DFT results

Calculations on an O atom (bonded to 2 In and 1 Ga; to 2 In, 1 Ga and 1 Zn without the defect; 3.10 Å from the defect) at an O vacancy (charge +2; the missing O was bonded to 2 Ga and 1 Zn; nearest metals Zn at 1.7 Å, Ga at 2.6 Å, Ga at 2.8 Å, Ga at 3.6 Å and Ga at 3.7 Å) in amorphous InGaZnO4 of low density (5.24 g/cm³) with DFT (r2SCAN) (remark: such values missed their lab check; a learned potential made the glass; includes a lasting rearrangement of the glass) yield a ¹⁷O quadrupolar coupling constant C_Q of 5.21 MHz and an asymmetry parameter η of the electric field gradient tensor of 0.47.